Simulation summary

monoclinic Ca₂Mg₃Cu₂Ga (space group Cm, monoclinic)
functional: DFT-r2SCAN
elastic modulus c11: 55.2 GPa
elastic modulus c12: 33.6 GPa
elastic modulus c13: 31.9 GPa
elastic modulus c22: 86.8 GPa
elastic modulus c23: 31.9 GPa
elastic modulus c33: 50.0 GPa

TlAlV2O8 (space group C2/m)
functional: DFT-r2SCAN
elastic modulus c46: -1.0 GPa

C9H11ClN2O (space group P-1)
functional: r2SCAN+rVV10
elastic modulus c11: 16.9 GPa
elastic modulus c12: 10.2 GPa
elastic modulus c13: 8.0 GPa
elastic modulus c22: 27.0 GPa
elastic modulus c23: 12.3 GPa
elastic modulus c33: 24.0 GPa

monoclinic SrCr₂(SeO₃)₄ (space group P2/m, monoclinic)
functional: r2SCAN+U
elastic modulus c44: 30.1 GPa
elastic modulus c55: 45.0 GPa
elastic modulus c66: 26.7 GPa
elastic modulus c15: -15.0 GPa
elastic modulus c25: 1.0 GPa
elastic modulus c35: 9.6 GPa